Computed values

rhombohedral LiZrTiTaC2S2(0001) slab (R-3m, No. 166) by DFT (r2SCAN) → electron work function 2.04 eV
orthorhombic RaHfS3 (Pnma, No. 62) by DFT (r2SCAN) → r2SCAN-calculated ε_inf 7.78
orthorhombic Be2AlSbTe2 (Cmc2_1, No. 36) by r2SCAN+rVV10 → bulk modulus 58 GPa
orthorhombic Ti4O (Pmmm, No. 47) by DFT (r2SCAN) → volume 14.1 Å3/atom
NiAlO2 (R-3m), (01-12) surface by RPBE (remark: relaxed again to a volume 10% larger than its try's) → energy of oxygen adsorption with the revised Perdew–Burke–Ernzerhof (RPBE) functional 1.56 eV, RPBE Ead(CO) -0.82 eV, difference in adsorption energy (O minus CO) calculated with the RPBE functional 2.38 eV
orthorhombic K3TlSnO2F4 (Aea2, No. 41) by r2SCAN+rVV10 → magnetization M 0.00 μB/atom
needle-like strontium hafnium selenide (Pnma, No. 62) by the study of doping limits (r2SCAN+rVV10, against HSE06's band edges) → EF − EV at the p-type doping limit -0.82 eV, n-type doping limit below the CBM -0.77 eV
tetragonal ZrCo2GaAl4 (I4/mmm, No. 139) by DFT (r2SCAN) (remark: the magnetic order is undecided) → maximum on-site magnetic moment 0.26 μB, μ_0M_s 0.05 T, absolute DOS spin polarization at EF 19 %, lowest energy among non-FM spin configurations, referenced to FM 4 meV per magnetic atom
trigonal SnP2O6F2 (P-3, No. 147) by DFT (r2SCAN) → bulk modulus 18 GPa
triclinic Al7Sb2Te8(100) slab (P1, No. 1) by r2SCAN+rVV10 (remark: perhaps lowered by a distortion) → E_surf 0.56 J/m²
Hf9PdZn3Pb (Amm2) by r2SCAN+rVV10 → weighted surface energy of the Wulff shape 0.68 J/m², area fraction of the dominant facet family in the Wulff shape 78 %, flatness of the Wulff construction 6.53, equilibrium crystal shape (ECS) elongation 1.01, equilibrium crystal shape (ECS) sphericity Ψ 0.54, 5 nm particle formation energy -0.058 eV/atom
triclinic Sr16Bi7PtSc7SnO48 (P-1, No. 2) by r2SCANh → magnetization M 0.00 μB/atom